DFT results

InGaPBi (P3m1, #156) by LAK -> calculated VBM–CBM gap 0.0 eV
ZnAuCo2 (C2/m, #12) by SCAN -> calculated VBM–CBM gap 0.0 eV
Sb2SeTe2, free-standing 2D crystal, parallel bilayer, Te-on-Sb stacking by HSE06@PBE -> calculated VBM–CBM gap 0.7 eV
Cd2STe (P-4m2, #115) by SCAN -> calculated VBM–CBM gap 0.8 eV